Crystal	Symmetry	Case	experiment	Theory	Result
La₃Ti₂N₆	#139	-	-	DFT (r2SCAN)	K0 163 GPa
LaCe₂I₂Br₅	#139	-	-	hybrid DFT (HSE06)	E_form -1.93 eV/atom
ZnGa₂Te₄	#121	-	-	r2SCAN+rVV10	E_form -0.44 eV/atom
CdBe₄Te₅	#82	-	-	DFT (r2SCAN)	high-frequency relative permittivity 7.11; minimum optical phonon frequency at q = 0 73 cm⁻¹; wavenumber of the highest vibrational mode at the Brillouin zone center with TO–LO splitting 478 cm⁻¹
Ni9Sn	P4/mmm	double counting: fixed, kelvin: 600	-	PBEsol+DMFT at 600 K with a fixed double counting, paramagnetic	charge gap of the paramagnetic DMFT solution 0.0 eV; DMFT mass enhancement 1/Z 2.0; DMFT electronic specific heat coefficient per formula unit 124.2 mJ/(mol K²); max. long-lived local moment mz (DMFT, PM phase) 0.3 Bohr magnetons; largest unscreened (instantaneous) local moment along one axis within DMFT 1.05 Bohr magnetons
KNi₂SnAs	#156	-	-	DFT (r2SCAN)	net magnetization 0.00 μB per atom
ZrGeTe₄	#36	-	-	DFT (r2SCAN)	theoretical Eg^dir 0.70 eV
Cs2Pd3F12	P-4m2	-	-	DFT (r2SCAN)	cell volume per atom 17.8 Å3/atom
Nb₂V₄ZnAl	#123	-	-	DFT (r2SCAN)	E_form -0.17 eV/atom
Hf₅Sn₂S₁₂	#12	-	-	DFT (PBE)	theoretical band gap 0.54 eV
LiMn(SO₄)F	#2	-	-	DFT (r2SCAN)	maximum on-site magnetic moment 4.18 Bohr magnetons; magnetization 0.00 T; energy change from FM to the most stable non-FM ordering -15 meV per magnetic atom
CeCo2Ni2Si	Cmmm	-	-	DFT (r2SCAN)	maximum on-site magnetic moment 1.02 Bohr magnetons; magnetization 0.00 T; absolute value of the spin polarization at EF 0.0 %; energy change from FM to the most stable non-FM ordering -6 meV per magnetic atom
Pu2C3-type La₂C₃	-	-	density 6.07 g/cm³ (Pu2C3 type, X-ray)	DFT (r2SCAN)	mass per unit volume 6.04 g/cm3; E_hull (compound itself excluded from the hull) 12 meV atom⁻¹; cohesive energy 6.44 eV/atom; DOS at EF 0.46 per eV per atom
CrVF₄	#12	-	-	DFT (r2SCAN)	mass per unit volume 3.92 g/cm3; E_hull (compound itself excluded from the hull) 41 meV atom⁻¹; cohesive energy 4.81 eV/atom
PaOs₂Si₂	#139	-	-	the Hubbard-I limit (on PBEsol, with multiplets scaled as the lanthanides' are)	f-ion valence in the Hubbard-I approximation 4; valence-band-to-f charge-transfer energy in the Hubbard-I approximation 2.1 eV
CsBa₂F₅	#44	-	-	DFT (r2SCAN)	net magnetization 0.00 μB per atom